Calculations on orthorhombic ZrPdSi₂ (space group Pmc2₁, orthorhombic) with GGA-PBEsol yield a density of 6.609 g/cm^3, an average nearest-neighbor distance of 2.498 Å, a unit-cell parameter a of 3.749 Å, a b-axis lattice constant of 4.923 Å, a unit cell dimension c of 6.910 Å and a mean distance d_avg of the 7 nearest atoms from the Zr site of 2.694 Å.

Calculations on cubic BaPbFeBiO₆ (space group F4̄3m, cubic) (spins antiparallel between neighbouring (111) planes) with GGA-PBEsol (remark: doubtful: the cells may differ in a second way, such as a distortion that only some of them made, so their differences needn't come from the stated change) yield a density of 8.335 g/cm^3 and an average nearest-neighbor distance of 2.068 Å.

Calculations on hexagonal BaAs₂ (space group P6/mmm, hexagonal) with GGA-PBEsol yield a density of 5.752 g/cm^3, an average nearest-neighbor distance of 2.925 Å, a unit-cell parameter a of 4.574 Å, a unit cell dimension c of 4.576 Å and a mean distance d_avg of the 3 nearest atoms from the As site of 2.641 Å.

Calculations on cryolite-type Na3LuF6 (space group P21/c) with r²SCAN yield a density of 4.360 g/cm^3, an average nearest-neighbor distance of 2.164 Å, a unit-cell parameter a of 5.655 Å, a b-axis lattice constant of 5.859 Å, a unit cell dimension c of 9.833 Å and an angle β between the conventional lattice vectors a and c of 123.2 deg.

With LDA, we obtain for monoclinic ordered Al₀.₄Sc₀.₄In₀.₂N (space group C2/m, monoclinic) a density of 5.392 g/cm^3, an average nearest-neighbor distance of 2.105 Å, a unit-cell parameter a of 10.22 Å, a b-axis lattice constant of 3.051 Å, a unit cell dimension c of 7.442 Å and an angle β between the conventional lattice vectors a and c of 119.3 deg.

Calculations on monoclinic HfZr₂TaTe₈ (space group P2/m, monoclinic) with PBE+D3(BJ) yield a density of 7.866 g/cm^3, an average nearest-neighbor distance of 2.849 Å, a unit-cell parameter a of 6.610 Å, a b-axis lattice constant of 3.805 Å, a unit cell dimension c of 13.11 Å and an angle β between the conventional lattice vectors a and c of 90.06 deg.

Calculations on orthorhombic ScTaCd₂As₂ (space group F222, orthorhombic) with GGA-PBEsol (remark: doubtful) yield a density of 9.026 g/cm^3.

Calculations on tetragonal BaSnO₃ (space group I4/m, tetragonal) with r²SCAN yield a density of 5.992 g/cm^3, an average nearest-neighbor distance of 2.101 Å, a unit-cell parameter a of 12.96 Å, a unit cell dimension c of 4.013 Å and a mean distance d_avg of the 4 nearest atoms from the Sn site of 2.044 Å. Experimentally, BaSnO3 (cubic, Pm-3m) has a density of 7.24 g/cm³ (298 K).